At the PBEsol on HSE06 geometries level, arsenic incorporated on the oxygen sublattice in monoclinic ZrO2 (P21/c) (charge +2, spin 1/2, on the O site with 3 Zr at a mean 2.09 Å, about C1 symmetry, nucleus: Zr with 6 O at 2.05 to 2.21 Å and 1 As at 2.58 Å, 2.58 Å from the atom with the most spin) (remark: this charge is never the stable one; the isotropic part lacks core polarization) shows a ⁹¹Zr dipolar hyperfine term T (A∥ = a_iso + 2T) of -5.56 MHz.